r2SCAN+rVV10 gives the reaction Hf* + F* + HNMe2(g) → Hf(NMe2)* + HF(g) at a top Hf atom (originally bonded to 6 F) on glassy HfF4 (1.39 nm² cell) (remark: not checked against measurements; one site of one small amorphous model) a reaction energy of the ligand's uptake of 0.78 eV.
HSE06-D3(BJ)//r2SCAN+rVV10 gives the reaction Al(HCOO)2* + F* + HCOOH(g) → Al(HCOO)3* + HF(g) at a top Al atom (originally bonded to 3 F and 3 O) on fluorinated α-Al2O3(0001), with 10.2 F per nm² (in a rebuilt form of the surface, 1.37 nm² cell) (remark: not checked against measurements; the starting site has a lower form; the surface has many rebuilt forms, and lower ones may exist) a reaction energy of the ligand's uptake of 0.41 eV.
ωB97M-V//r2SCAN+rVV10 gives the reaction MgH* + Cl* + H2(g) → MgH2* + HCl(g) at a top Mg atom (originally bonded to 5 Cl) on (10-14) surface of MgCl2 (1.56 nm² cell) (remark: not checked against measurements) a reaction energy of the ligand's uptake of 2.25 eV.
r2SCAN+rVV10 predicts that the reaction Hf* + F* + CH4(g) → Hf(CH3)* + HF(g) at a top Hf atom (originally bonded to 5 F and 1 O) on amorphous HfO2 with 6.7 F/nm² (1.19 nm² cell) (remark: not checked against measurements; one patch of a glass that a learned potential made; the surface is metastable, as it has a lower form) has a reaction energy of the ligand's uptake of 2.35 eV.
RPBE//r2SCAN+rVV10 gives the reaction In(acac)2* + F* + Sn(acac)2(g) → In(acac)3* + SnF(acac)(g) at a top In atom (originally bonded to 3 O and 3 F) on fluorine-terminated bixbyite-type In2O3(111) with a F surface density of 3.4 nm⁻² (1.78 nm² cell) (remark: not checked against measurements; a state may be metastable) a reaction energy of the ligand's uptake of 1.45 eV.
HSE06-D3(BJ)//r2SCAN+rVV10 gives the reaction Al(Me2amd)* + F* + H(Me2amd)(g) → Al(Me2amd)2* + HF(g) (Me2amd = N,N'-dimethylacetamidinate) at the added Al atom (originally bonded to 5 F) on α-AlF3(01-12) with one added AlF3 unit (1.92 nm² cell) (remark: not checked against measurements; a state may be metastable) a reaction energy of the ligand's uptake of -0.21 eV.
RPBE//r2SCAN+rVV10 predicts that the reaction Hf(NMe2)3* + F* + Ga(NMe2)3(g) → Hf(NMe2)4* + GaF(NMe2)2(g) at a top Hf atom (originally bonded to 6 F) on HfF4(100) (1.52 nm² cell) (remark: not checked against measurements; a state may be metastable) has a reaction energy of the ligand's uptake of -0.47 eV.
ωB97M-V//r2SCAN+rVV10 predicts that the reaction YCl3* + TMEDA(g) → YCl3(TMEDA)* (TMEDA = tetramethylethylenediamine) at a top Y atom (originally bonded to 5 O) on clean bixbyite Y2O3(111) (1.94 nm² cell) (remark: not checked against measurements; a state may be metastable) has a reaction energy of the ligand's uptake of 0.22 eV.
r2SCAN+rVV10 gives the reaction LaBr* + F* + HBr(g) → LaBr2* + HF(g) at a top La atom (originally bonded to 9 F) on (0001) surface of LaF3 (1.33 nm² cell) (remark: not checked against measurements) a reaction energy of the ligand's uptake of -0.21 eV.
ωB97M-V//r2SCAN+rVV10 predicts that the reaction Zr(C2H5)2* + F* + Zn(C2H5)2(g) → Zr(C2H5)3* + ZnF(C2H5)(g) at a top Zr atom (originally bonded to already come out onto the surface, 6.4 Å from its site, and has 6 F) on fluorine-terminated m-ZrO2(-111) with a F surface density of 18.0 nm⁻² (in a rebuilt form of the surface, 1.33 nm² cell) (remark: not checked against measurements; includes a rearrangement of the surface; the surface has many rebuilt forms, and lower ones may exist; the surface is metastable, as it has a lower form) has a reaction energy of the ligand's uptake of 1.64 eV.
r2SCAN+rVV10 gives the reaction Zr(CF3COO)3* + F* + CF3COOH(g) → Zr(CF3COO)4* + HF(g) at a top Zr atom (originally bonded to 6 F) on beta-ZrF4 (100) (1.54 nm² cell) (remark: not checked against measurements; a state may be metastable) a reaction energy of the ligand's uptake of 0.38 eV.
RPBE//r2SCAN+rVV10 gives the reaction Ti(CH3)3* + F* + Al(CH3)3(g) → Ti(CH3)4* + AlF(CH3)2(g) at a top Ti atom (originally bonded to 4 O and 2 F) on fluorinated anatase TiO2(101), with 10.3 F per nm² (1.16 nm² cell) (remark: not checked against measurements; a state may be metastable) a reaction energy of the ligand's uptake of -0.17 eV.
ωB97M-V//r2SCAN+rVV10 predicts that the reaction Ni(hfac)* + Cl* + Hhfac(g) → Ni(hfac)2* + HCl(g) at a top Ni atom (originally bonded to 5 Cl) on NiCl2(10-14) (1.44 nm² cell) (remark: not checked against measurements; crowded by its periodic images) has a reaction energy of the ligand's uptake of 0.02 eV.
r2SCAN+rVV10 gives the reaction Ga(CH3)* + F* + Al(CH3)3(g) → Ga(CH3)2* + AlF(CH3)2(g) at a top Ga atom (originally bonded to 5 F) on glassy GaF3 (1.39 nm² cell) (remark: not checked against measurements; a state may be metastable; one site of one small amorphous model) a reaction energy of the ligand's uptake of -0.24 eV.
rev-vdW-DF2//r2SCAN+rVV10 predicts that the reaction InCl2* + F* + SiCl4(g) → InCl3* + SiFCl3(g) at a top In atom (originally bonded to 6 F) on (01-12) surface of InF3 (1.17 nm² cell) (remark: not checked against measurements; a state may be metastable) has a reaction energy of the ligand's uptake of -0.43 eV.
ωB97M-V//r2SCAN+rVV10 predicts that the reaction Ni* + F* + SiCl4(g) → NiCl* + SiFCl3(g) at a top Ni atom (originally bonded to 5 F) on NiF2(110) (1.20 nm² cell) (remark: not checked against measurements; a state may be metastable) has a reaction energy of the ligand's uptake of -0.47 eV.
HSE06-D3(BJ)//r2SCAN+rVV10 predicts that the reaction Cu* + HCOOH(g) → Cu(HCOO)* + H* (on O) at a top Cu atom (originally bonded to 1 O) on bare Cu2O(111) surface (1.24 nm² cell) (remark: not checked against measurements) has a reaction energy of the ligand's uptake of -1.69 eV.
rev-vdW-DF2//r2SCAN+rVV10 gives the reaction Ga* + F* + CH4(g) → Ga(CH3)* + HF(g) at a top Ga atom (originally bonded to 3 F and 2 O) on fluorinated β-Ga2O3(010), with 11.6 F per nm² (1.37 nm² cell) (remark: not checked against measurements; the surface is metastable, as it has a lower form) a reaction energy of the ligand's uptake of 0.76 eV.
ωB97M-V//r2SCAN+rVV10 gives the reaction Zn(CH3)* + F* + Al(CH3)3(g) → Zn(CH3)2* + AlF(CH3)2(g) at the added Zn atom (originally bonded to 5 F) on ZnF2(110) with one added ZnF2 unit (1.65 nm² cell) (remark: not checked against measurements; a state may be metastable) a reaction energy of the ligand's uptake of -0.23 eV.